Compound & Space group & Case & measured & Theory & Remark & Result \\
\hline
Rb2LiFeF6 & P-3m1 & - & - & GGA-PBEsol & - & net spin moment 0.50 Bohr magnetons per atom \\
lead(II) telluride (PbTe) & - & 2D sheet & - & rev-vdW-DF2 & - & ionization potential (IP) 4.33 eV \\
Si2CGe & R3m & neutral C-on-Ge antisite, 28-atom cell & - & GFN1-xTB (tight binding) & - & DOS near E$_{F}$ (about ±0.4 eV) 0.103 states/eV per atom \\
GaAlInN$_{3}$ & P3m1 & - & - & optB88-vdW & - & calculated width of the largest electronic gap close to E$_{F}$ 1.317 eV; calculated E$_{gap}$ (HOMO-LUMO) 1.317 eV \\
AlB2-type niobium diboride & - & (10$\bar{1}$1) slab, 16.6 Å film & - & LDA & - & DOS near E$_{F}$ (about ±0.2 eV) 0.282 states/eV per atom \\
ordered TiGe$_{0.25}$Si$_{1.75}$ & C2 & neutral O at an interstitial site, 24-atom cell & - & r²SCAN & - & maximum host-atom displacement Δr$_{max}$ 0.362 Å \\
galena (lead sulphide) & Fm$\bar{3}$m & - & smallest direct gap 0.41 eV (rocksalt, 300 K) & GGA-PBEsol & - & calculated direct gap E$_{g}$,dir 0.222 eV \\
RuIrSi$_{2}$ & P4/mmm & (110) slab, 19.0 Å film & - & r2SCAN+SOC & - & DOS near E$_{F}$ (about ±0.2 eV) 0.399 states/eV per atom \\
B$_{2}$PSb & P3m1 & (11$\bar{2}$0) slab, 8.7 Å film & - & revPBE & - & E$_{vac}$ − E$_{CBM}$ 4.32 eV \\
LiFe$_{2}$ZnAs$_{2}$ & Pmma & (110) slab, 5.8 Å film & - & GGA-PBEsol & doubtful & DOS near E$_{F}$ (about ±0.2 eV) 0.943 states/eV per atom \\
RbO$_{3}$Br & R3m & (11$\bar{2}$0) slab, 6.1 Å film & - & GGA-PBEsol & - & ionization potential (IP) 6.62 eV \\
β-silicon nitride & P6$_{3}$/m & (0001) slab, 7.3 Å film & - & LDA & - & ionization potential (IP) 6.07 eV \\
Sc$_{2}$F$_{3}$Br$_{3}$ & R3 & 2D sheet, 1 layer & - & PBE+D3(BJ) & - & formation energy per atom -2.82 eV/atom \\
thortveitite-type cadmium pyrovanadate & - & (110) slab, 11.1 Å film & - & vdW-DF & - & E$_{vac}$ − E$_{CBM}$ 4.59 eV \\
Ga3P2As & I-4m2 & (100) surface, 7.8 Å film & - & LDA & - & E$_{vac}$ − E$_{CBM}$ 4.39 eV \\
orthorhombic tridymite (SiO2) & C2221 & (110) surface, 8.8 Å film & SiO2 (amorphous): ionisation energy 9.4 eV & GGA-PBE & - & ionization potential (IP) 7.14 eV \\